F at the asymmetric 52.2° grain boundary (3 -4 0)/(2 -11 10) (Σ75) in fcc Cu, lowest arrangement found, 4.17 solute atoms per nm² | PBEsol (remark: not checked against measurements; the solute changed the boundary's structure) | segregation energy from its most stable site in bulk Cu (negative if bound) (mean per solute atom): -1.43 eV